First-principles data

Ni7Au in Fm-3m / EAM (force field) / polycrystalline longitudinal sound velocity 4.907 km/s / transverse sound velocity v<sub>t</sub> of the polycrystalline aggregate 2.531 km/s / Debye characteristic temperature from elastic data 372.3 K
GaRu<sub>2</sub>Al in Fm-3m, #225, on the lattice of GaNi2Al / PET-OMat-S (machine-learned potential) / polycrystalline longitudinal sound velocity 7.276 km/s / transverse sound velocity v<sub>t</sub> of the polycrystalline aggregate 3.774 km/s / Debye characteristic temperature from elastic data 547.1 K